the reaction OH* → H* + O* on Co/Si-terminated CoSi(100) precovered with 15.4 Si per nm², 1.17 nm² cell | harmonic transition-state theory on rev-vdW-DF2 (remark: this method missed its lab check on clean surfaces' barriers; the surface itself rearranges; the layer rearranges into a higher form than its reference, and a lower one may exist; the barrier may be too high, as the path starts above the reactants' lowest state) | log10 kb (s⁻¹ per site, unit coverages) at 300 °C -2.0